Computed values

formula & theory & remark & 0 K thermochemical limit for the reaction [eV] \\
\hline
the gas-phase dissociative electron attachment e⁻ + TeCl(SMe) → Te(SMe)⁻ + Cl & B2GP-PLYP-D3(BJ)//ωB97X-D3(BJ) & not checked against measurements & 0.67 \\
gas-phase dissociative electron attachment e⁻ + ZrMeF → ZrMe⁻ + F & CCSD(T)//ωB97X-D3(BJ) & not checked against measurements; a ground state's spin is unsure & 5.93 \\